Simulation summary

ωB97M-V/SMD//B3LYP-D4 predicts that the first transition state in the aqueous cleavage of the Hf-O bond of HfF3-OSi(OH)3 (a cluster model of a silicate of Hf) by H3PO4 (3 further explicit waters, etchant at 1 mol/L, a path on which the metal first binds the new group; at this point: Hf-O forms) has a Wiberg bond index of the Hf–O bond to the leaving group of 0.70, a charge of the central Hf in Knizia's intrinsic atomic orbital scheme of 1.88 e, a q_IAO(leaving O) of -0.98 e and a Hf-O Wiberg bond order (forming bond) of 0.04.

ωB97M-V/SMD//B3LYP-D4 predicts that aqueous-phase Hf(OSiH3)2(OH)-OSiH3 (before any attack on the bond shown by the dash) has a Wiberg bond index of the Hf–O bond to the leaving group of 0.85, a charge of the central Hf in Knizia's intrinsic atomic orbital scheme of 1.88 e, a q_IAO(leaving O) of -0.94 e, a HOMO eigenvalue of -10.660 eV and an ε_LUMO (orbital may be diffuse) of 0.574 eV.

ωB97M-V/SMD//B3LYP-D4 gives the third transition state in the aqueous cleavage of the Hf-O bond of HfF3-OSi(OH)3 (a cluster model of a silicate of Hf) by HCl (3 further explicit waters, etchant at 1 mol/L, its parts already together, a path on which the metal first binds the new group; at this point: Hf-O breaks) a Wiberg bond index of the Hf–O bond to the leaving group of 0.11, a charge of the central Hf in Knizia's intrinsic atomic orbital scheme of 1.77 e and a q_IAO(leaving O) of -0.88 e.

ωB97M-V/SMD//B3LYP-D4 gives transition state no. 3 in the aqueous reaction of the fluorine anion F⁻ that cleaves the Hf-O bond of Hf(OH)3-OHf(OH)3, a HfO2 cluster model (2 further explicit waters, etchant at 1 mol/L, a path on which the metal first binds the new group; at this point: Hf-O breaks and H transfer) a Wiberg bond index of the Hf–O bond to the leaving group of 0.07, a charge of the central Hf in Knizia's intrinsic atomic orbital scheme of 1.76 e and a q_IAO(leaving O) of -0.88 e.